Simulation summary

Calculations on Ag₂PbBr₄ (silver lead bromide) (C2/m) (ε_biax = +1.5% in the (010) plane, all other strains zero) with RS-DDH yield a calculated E_g of 4.07 eV.

With DFT-LDA, we obtain for ordered HgS₀.₅Te₀.₅ (P-4m2) (+1% (001) biaxial strain) an atomic volume of 29.2 Å3/atom.

With DSH, we obtain for ordered CsK₁.₅Na₀.₅H₂Br (Amm2) a calculated E_g (direct) of 5.476 eV.

With HLE16, we obtain for Cd₄Hg₂S₄TeSe (P1) a calculated E_g of 1.31 eV.